When the band of the Si-O stretch of OH bonded to Hf and Si (one mode per cell) at the reacting site after the step Hf-O-H* + HfCl4 → Hf-O-HfCl3* + HCl (earlier: HfCl4 binds at O-H and loses Cl as HCl, then H2O replaces the grafted group's Cl with OH, releasing HCl (three times)) on hydroxylated α-cristobalite SiO₂(101) (single silanols, 4.9 OH/nm²) (1.6 nm² surface cell) is calculated with GGA-PBEsol (remark: not checked against measurements; the product may have lower forms; less sure, as it couples to atoms that were held), the infrared intensity (per cell, field normal to the surface) is 0.9 km/mol.

We ran GGA-PBEsol on the band of the Ge-Si stretch of SiH3 bonded to Ge (one mode per cell) at the reacting site after the step SiH4(g) → SiH3* + H* (at neighbouring atoms of two dimers in one row (bare Si and bare Ge)) on bare Si(001) slab with the (2×1) reconstruction (2.4 nm² surface cell) (remark: not checked against measurements; the product may have lower forms) and found that its infrared intensity (per cell, field normal to the surface) is 0.0 km/mol.

We ran rev-vdW-DF2 on the band of the rock of CH3 bonded to C (mixed with the C-C stretch of CH3 bonded to C; the 3rd highest in wavenumber of 5 such; 4 modes per cell) at the reacting site after the step SiH3(NiPr2) → SiH3* + NiPr2* on clean Ru(0001) (1.0 nm² surface cell) (remark: not checked against measurements; the product may have lower forms) and found that its infrared intensity (per cell, field normal to the surface) is 3.7 km/mol.

We ran rev-vdW-DF2 on the band of the Ga-O stretch of OH bonded to Ga (the lower in wavenumber of 2 such; one mode per cell) at the reacting site before the step O-GaMe2* + H2O → O-GaMe(OH)* + CH4 (earlier: GaMe3 binds at O-H and loses Me as CH4) on amorphous InGaZnO₄ surface model (OH coverage = 6.9 nm⁻²) (1.2 nm² surface cell) (remark: not checked against measurements; one small patch, and a learned potential made the glass) and found that its infrared intensity (per cell, field normal to the surface) is 5.3 km/mol.

When the band of the bend of NH bonded to two Si (mixed with the antisymmetric Si-N stretch of NH bonded to two Si; the higher in wavenumber of 2 such; 2 modes per cell) at the reacting site after the step N-H* + HfCl4 → N-HfCl3* + HCl on β-Si₃N₄(0001) functionalized with NH₂ at 6.0/nm² and NH at 6.0/nm² (1.5 nm² surface cell) is calculated with rev-vdW-DF2 (remark: not checked against measurements; the product may have lower forms), the infrared intensity (per cell, field normal to the surface) is 16 km/mol.

When the band of the O-H stretch of OH bonded to two Al (2 modes per cell) at the reacting site after the step O-H* + O-SiMe2(NMe2)* → (O)2SiMe2* + HNMe2 (earlier: SiMe2(NMe2)2 binds at O-H and loses NMe2 as HNMe2) on hydroxylated α-Al2O3(0001), with 15.3 bridging OH per nm² (1.4 nm² cell) is calculated with r2SCAN+rVV10 (remark: not checked against measurements; the product may have lower forms), the infrared intensity (per cell, field normal to the surface) is 21 km/mol.

When the band of the Ti-Cl stretch of Cl bonded to Mo and Ti (one mode per cell) at the reacting site after the step TiCl2* → TiCl* + Cl* (earlier: TiCl4 dissociates at its bond to Cl, then the fragment gives Cl to the face) on clean Mo(110) (1.1 nm² surface cell) is calculated with GGA-PBEsol (remark: not checked against measurements; the product may have lower forms), the infrared intensity (per cell, field normal to the surface) is 3.8 km/mol.

We ran GGA-PBEsol on the band of the Si-O stretch of O bonded to three Hf and Si (one mode per cell) at the reacting site after the step O-H* + SiCl4 → O-SiCl3* + HCl on OH-covered monoclinic HfO₂(1̄11) (2.3 terminal OH nm⁻², 2.3 bridging OH nm⁻²) (1.3 nm² surface cell) (remark: not checked against measurements; the product may have lower forms) and found that its infrared intensity (per cell, field normal to the surface) is 150 km/mol.